formula, symmetry, theory, formation energy from the elements [eV/atom], measured
orthorhombic TiNF, Pmmn, HSE06 hybrid DFT, -2.38, -
monoclinic MgBe2H6, Cm, r2SCANh, -0.07, -
δ-AlO(OH), Pmn21, r2SCAN+rVV10, -2.53, AlO(OH) (phase not stated): formation enthalpy -2.5531 eV/atom (298 K)
rhombohedral (H3O)CoBr3, R3c, r2SCAN meta-GGA, -0.70, -
orthorhombic La4B7C9, Pmm2, DFT (PBE), -0.36, -
hexagonal YbCuPb, P63/mmc, r2SCAN meta-GGA, -0.38, -
LiLaGe, P-62m, r2SCAN meta-GGA, -0.78, -
rhombohedral Ca2Pd3Ge, R-3m, r2SCAN meta-GGA, -0.81, -